Relaxed structures from a DFT study of these cases, among others:
- an antiparallel bilayer of MgBr2 on ZrSe2 in AbC AcB stacking; sites lettered from the bottom, anions in capitals, strained to a common lattice
- an antiparallel bilayer of MgBr2 on ZrSe2 in AbC BaC stacking; sites lettered from the bottom, anions in capitals, strained to a common lattice
- an antiparallel bilayer of MgBr2 on ZrSe2 midway between AbC AcB and AbC BaC stacking; sites lettered from the bottom, anions in capitals, strained to a common lattice
- an antiparallel bilayer of MgBr2 on ZrSe2 in AbC CbA stacking; sites lettered from the bottom, anions in capitals, strained to a common lattice
- an antiparallel bilayer of MgBr2 on ZrSe2 sliding from AbC AcB to AbC BaC stacking; sites lettered from the bottom, anions in capitals, strained to a common lattice
- an antiparallel bilayer of MgBr2 on ZrSe2 with its upper layer shifted 1/6 of the cell's long diagonal from AbC CbA stacking; sites lettered from the bottom, anions in capitals, strained to a common lattice
- an antiparallel bilayer of MgBr2 on ZrSe2 with its upper layer shifted 5/12 of the cell's long diagonal from AbC CbA stacking; sites lettered from the bottom, anions in capitals, strained to a common lattice
- an antiparallel bilayer of MgBr2 on ZrSe2 with its upper layer shifted 7/12 of the cell's long diagonal from AbC CbA stacking; sites lettered from the bottom, anions in capitals, strained to a common lattice

They can include metastable forms, forms that only their symmetry keeps from distorting, and reference structures, such as a clean host or a free molecule. Many lattices were held, and may come from another functional.

A free-standing sheet (2 Br, 1 Mg, 2 Se and 1 Zr atoms), relaxed in r2SCAN+rVV10:
6
Lattice="3.2928 -1.9011 0 3.2928 1.9011 0 0 0 24" pbc="T T F"
Se 0 0 7.021
Zr 2.195 0 8.584
Se 4.39 0 10.147
Br 4.39 0 13.967
Mg 2.195 0 15.474
Br 0 0 16.98

A free-standing sheet (2 Br, 1 Mg, 2 Se and 1 Zr atoms), relaxed in r2SCAN+rVV10 with the layers' lateral shift held:
6
Lattice="3.2928 -1.9011 0 3.2928 1.9011 0 0 0 24" pbc="T T F"
Se 0.001 0 7.139
Zr 2.198 0 8.703
Se 4.387 0 10.266
Br 5.497 0 13.848
Mg 3.29 0 15.355
Br 1.091 0 16.861

A free-standing sheet (2 Br, 1 Mg, 2 Se and 1 Zr atoms), relaxed in r2SCAN+rVV10:
6
Lattice="3.2928 -1.9011 0 3.2928 1.9011 0 0 0 24" pbc="T T F"
Se 0 0 7.315
Zr 2.195 0 8.879
Se 4.39 0 10.442
Br 0 0 13.673
Mg 4.39 0 15.179
Br 2.195 0 16.685

A free-standing sheet (2 Br, 1 Mg, 2 Se and 1 Zr atoms), relaxed in r2SCAN+rVV10 with the layers' lateral shift held:
6
Lattice="3.2928 -1.9011 0 3.2928 1.9011 0 0 0 24" pbc="T T F"
Se 6.584 0 7.282
Zr 2.195 0 8.846
Se 4.392 0 10.409
Br 0.546 0 13.706
Mg 4.94 0 15.212
Br 2.746 0 16.719

A free-standing sheet (2 Br, 1 Mg, 2 Se and 1 Zr atoms), relaxed in r2SCAN+rVV10 with the layers' lateral shift held:
6
Lattice="3.2928 -1.9011 0 3.2928 1.9011 0 0 0 24" pbc="T T F"
Se 0 0 7.256
Zr 2.195 0 8.82
Se 4.391 0 10.383
Br 1.098 0 13.732
Mg 5.488 0 15.238
Br 3.293 0 16.744

A free-standing sheet (2 Br, 1 Mg, 2 Se and 1 Zr atoms), relaxed in r2SCAN+rVV10 with the layers' lateral shift held:
6
Lattice="3.2928 -1.9011 0 3.2928 1.9011 0 0 0 24" pbc="T T F"
Se 0 0 7.264
Zr 2.196 0 8.828
Se 4.389 0 10.391
Br 1.649 0 13.723
Mg 6.036 0 15.23
Br 3.839 0 16.736

A free-standing sheet (2 Br, 1 Mg, 2 Se and 1 Zr atoms), relaxed in r2SCAN+rVV10:
6
Lattice="3.2928 -1.9011 0 3.2928 1.9011 0 0 0 24" pbc="T T F"
Se 0 0 7.284
Zr 2.195 0 8.848
Se 4.39 0 10.412
Br 2.195 0 13.703
Mg 0 0 15.21
Br 4.39 0 16.716

A free-standing sheet (2 Br, 1 Mg, 2 Se and 1 Zr atoms), relaxed in r2SCAN+rVV10 with the layers' lateral shift held:
6
Lattice="3.2928 -1.9011 0 3.2928 1.9011 0 0 0 24" pbc="T T F"
Se 6.585 0 7.134
Zr 2.193 0 8.698
Se 4.394 0 10.261
Br 3.284 0 13.853
Mg 1.1 0 15.36
Br 5.494 0 16.867

A free-standing sheet (2 Br, 1 Mg, 2 Se and 1 Zr atoms), relaxed in rev-vdW-DF2:
6
Lattice="3.284 -1.896 0 3.284 1.896 0 0 0 24" pbc="T T F"
Se 0 0 7.025
Zr 2.189 0 8.605
Se 4.379 0 10.184
Br 4.379 0 13.922
Mg 2.189 0 15.449
Br 0 0 16.975

A free-standing sheet (2 Br, 1 Mg, 2 Se and 1 Zr atoms), relaxed in rev-vdW-DF2 with the layers' lateral shift held:
6
Lattice="3.284 -1.896 0 3.284 1.896 0 0 0 24" pbc="T T F"
Se 0.001 0 7.138
Zr 2.192 0 8.719
Se 4.375 0 10.298
Br 5.483 0 13.808
Mg 3.281 0 15.336
Br 1.088 0 16.862

A free-standing sheet (2 Br, 1 Mg, 2 Se and 1 Zr atoms), relaxed in rev-vdW-DF2:
6
Lattice="3.284 -1.896 0 3.284 1.896 0 0 0 24" pbc="T T F"
Se 0 0 7.308
Zr 2.189 0 8.888
Se 4.379 0 10.468
Br 0 0 13.639
Mg 4.379 0 15.166
Br 2.189 0 16.692

A free-standing sheet (2 Br, 1 Mg, 2 Se and 1 Zr atoms), relaxed in rev-vdW-DF2 with the layers' lateral shift held:
6
Lattice="3.284 -1.896 0 3.284 1.896 0 0 0 24" pbc="T T F"
Se 6.567 0 7.276
Zr 2.189 0 8.857
Se 4.38 0 10.436
Br 0.544 0 13.671
Mg 4.927 0 15.198
Br 2.739 0 16.723

A free-standing sheet (2 Br, 1 Mg, 2 Se and 1 Zr atoms), relaxed in rev-vdW-DF2 with the layers' lateral shift held:
6
Lattice="3.284 -1.896 0 3.284 1.896 0 0 0 24" pbc="T T F"
Se 0 0 7.246
Zr 2.189 0 8.827
Se 4.379 0 10.406
Br 1.095 0 13.701
Mg 5.473 0 15.227
Br 3.284 0 16.753

A free-standing sheet (2 Br, 1 Mg, 2 Se and 1 Zr atoms), relaxed in rev-vdW-DF2 with the layers' lateral shift held:
6
Lattice="3.284 -1.896 0 3.284 1.896 0 0 0 24" pbc="T T F"
Se 0.001 0 7.255
Zr 2.19 0 8.835
Se 4.378 0 10.416
Br 1.645 0 13.691
Mg 6.02 0 15.219
Br 3.829 0 16.745

A free-standing sheet (2 Br, 1 Mg, 2 Se and 1 Zr atoms), relaxed in rev-vdW-DF2:
6
Lattice="3.284 -1.896 0 3.284 1.896 0 0 0 24" pbc="T T F"
Se 0 0 7.275
Zr 2.189 0 8.854
Se 4.379 0 10.436
Br 2.189 0 13.672
Mg 0 0 15.199
Br 4.379 0 16.725

A free-standing sheet (2 Br, 1 Mg, 2 Se and 1 Zr atoms), relaxed in rev-vdW-DF2 with the layers' lateral shift held:
6
Lattice="3.284 -1.896 0 3.284 1.896 0 0 0 24" pbc="T T F"
Se 6.567 0 7.132
Zr 2.187 0 8.712
Se 4.382 0 10.292
Br 3.275 0 13.814
Mg 1.097 0 15.342
Br 5.48 0 16.868

A free-standing sheet (2 Br, 1 Mg, 2 Se and 1 Zr atoms), relaxed in optB86b-vdW:
6
Lattice="3.2789 -1.8931 0 3.2789 1.8931 0 0 0 24" pbc="T T F"
Se 0 0 7.023
Zr 2.186 0 8.606
Se 4.372 0 10.187
Br 4.372 0 13.92
Mg 2.186 0 15.449
Br 0 0 16.977

A free-standing sheet (2 Br, 1 Mg, 2 Se and 1 Zr atoms), relaxed in optB86b-vdW with the layers' lateral shift held:
6
Lattice="3.2789 -1.8931 0 3.2789 1.8931 0 0 0 24" pbc="T T F"
Se 0.001 0 7.135
Zr 2.189 0 8.718
Se 4.368 0 10.3
Br 5.475 0 13.807
Mg 3.276 0 15.337
Br 1.086 0 16.865

A free-standing sheet (2 Br, 1 Mg, 2 Se and 1 Zr atoms), relaxed in optB86b-vdW:
6
Lattice="3.2789 -1.8931 0 3.2789 1.8931 0 0 0 24" pbc="T T F"
Se 0 0 7.301
Zr 2.186 0 8.884
Se 4.372 0 10.466
Br 0 0 13.642
Mg 4.372 0 15.17
Br 2.186 0 16.698

A free-standing sheet (2 Br, 1 Mg, 2 Se and 1 Zr atoms), relaxed in optB86b-vdW with the layers' lateral shift held:
6
Lattice="3.2789 -1.8931 0 3.2789 1.8931 0 0 0 24" pbc="T T F"
Se 6.557 0 7.27
Zr 2.185 0 8.854
Se 4.374 0 10.436
Br 0.543 0 13.672
Mg 4.919 0 15.201
Br 2.735 0 16.729

A free-standing sheet (2 Br, 1 Mg, 2 Se and 1 Zr atoms), relaxed in optB86b-vdW with the layers' lateral shift held:
6
Lattice="3.2789 -1.8931 0 3.2789 1.8931 0 0 0 24" pbc="T T F"
Se 0 0 7.241
Zr 2.186 0 8.824
Se 4.372 0 10.406
Br 1.093 0 13.702
Mg 5.465 0 15.231
Br 3.279 0 16.759

A free-standing sheet (2 Br, 1 Mg, 2 Se and 1 Zr atoms), relaxed in optB86b-vdW with the layers' lateral shift held:
6
Lattice="3.2789 -1.8931 0 3.2789 1.8931 0 0 0 24" pbc="T T F"
Se 0.001 0 7.25
Zr 2.187 0 8.833
Se 4.371 0 10.416
Br 1.642 0 13.692
Mg 6.011 0 15.222
Br 3.823 0 16.75

A free-standing sheet (2 Br, 1 Mg, 2 Se and 1 Zr atoms), relaxed in optB86b-vdW:
6
Lattice="3.2789 -1.8931 0 3.2789 1.8931 0 0 0 24" pbc="T T F"
Se 0 0 7.27
Zr 2.186 0 8.852
Se 4.372 0 10.435
Br 2.186 0 13.673
Mg 0 0 15.202
Br 4.372 0 16.73

A free-standing sheet (2 Br, 1 Mg, 2 Se and 1 Zr atoms), relaxed in optB86b-vdW with the layers' lateral shift held:
6
Lattice="3.2789 -1.8931 0 3.2789 1.8931 0 0 0 24" pbc="T T F"
Se 6.557 0 7.129
Zr 2.183 0 8.712
Se 4.376 0 10.294
Br 3.269 0 13.813
Mg 1.096 0 15.343
Br 5.472 0 16.871

A free-standing sheet (2 Br, 1 Mg, 2 Se and 1 Zr atoms), relaxed in LDA:
6
Lattice="3.2271 -1.8632 0 3.2271 1.8632 0 0 0 24" pbc="T T F"
Se 0 0 7.1
Zr 2.151 0 8.667
Se 4.303 0 10.233
Br 4.303 0 13.883
Mg 2.151 0 15.393
Br 0 0 16.9

A free-standing sheet (2 Br, 1 Mg, 2 Se and 1 Zr atoms), relaxed in LDA with the layers' lateral shift held:
6
Lattice="3.2271 -1.8632 0 3.2271 1.8632 0 0 0 24" pbc="T T F"
Se 0 0 7.219
Zr 2.154 0 8.786
Se 4.3 0 10.353
Br 5.386 0 13.764
Mg 3.225 0 15.273
Br 1.071 0 16.781

A free-standing sheet (2 Br, 1 Mg, 2 Se and 1 Zr atoms), relaxed in LDA:
6
Lattice="3.2271 -1.8632 0 3.2271 1.8632 0 0 0 24" pbc="T T F"
Se 0 0 7.408
Zr 2.151 0 8.976
Se 4.303 0 10.544
Br 0 0 13.574
Mg 4.303 0 15.084
Br 2.151 0 16.591

A free-standing sheet (2 Br, 1 Mg, 2 Se and 1 Zr atoms), relaxed in LDA with the layers' lateral shift held:
6
Lattice="3.2271 -1.8632 0 3.2271 1.8632 0 0 0 24" pbc="T T F"
Se 6.453 0 7.372
Zr 2.151 0 8.939
Se 4.304 0 10.507
Br 0.535 0 13.611
Mg 4.841 0 15.121
Br 2.691 0 16.628

A free-standing sheet (2 Br, 1 Mg, 2 Se and 1 Zr atoms), relaxed in LDA with the layers' lateral shift held:
6
Lattice="3.2271 -1.8632 0 3.2271 1.8632 0 0 0 24" pbc="T T F"
Se 0 0 7.335
Zr 2.151 0 8.901
Se 4.303 0 10.47
Br 1.075 0 13.648
Mg 5.379 0 15.158
Br 3.227 0 16.665

A free-standing sheet (2 Br, 1 Mg, 2 Se and 1 Zr atoms), relaxed in LDA with the layers' lateral shift held:
6
Lattice="3.2271 -1.8632 0 3.2271 1.8632 0 0 0 24" pbc="T T F"
Se 0 0 7.342
Zr 2.152 0 8.908
Se 4.302 0 10.477
Br 1.616 0 13.641
Mg 5.916 0 15.151
Br 3.763 0 16.659

A free-standing sheet (2 Br, 1 Mg, 2 Se and 1 Zr atoms), relaxed in LDA:
6
Lattice="3.2271 -1.8632 0 3.2271 1.8632 0 0 0 24" pbc="T T F"
Se 0 0 7.361
Zr 2.151 0 8.927
Se 4.303 0 10.497
Br 2.151 0 13.622
Mg 0 0 15.131
Br 4.303 0 16.639

A free-standing sheet (2 Br, 1 Mg, 2 Se and 1 Zr atoms), relaxed in LDA with the layers' lateral shift held:
6
Lattice="3.2271 -1.8632 0 3.2271 1.8632 0 0 0 24" pbc="T T F"
Se 0 0 7.211
Zr 2.149 0 8.778
Se 4.305 0 10.345
Br 3.221 0 13.772
Mg 1.078 0 15.282
Br 5.383 0 16.789

A free-standing sheet (2 Br, 1 Mg, 2 Se and 1 Zr atoms), relaxed in r2SCAN+rVV10 with the layers' lateral shift held:
6
Lattice="3.2928 -1.9011 0 3.2928 1.9011 0 0 0 24" pbc="T T F"
Se 3.293 1.899 7.201
Zr 2.195 -0.002 8.765
Se 4.391 0.004 10.328
Br 1.098 0.468 13.786
Mg 5.488 0.477 15.293
Br 3.293 0.48 16.799
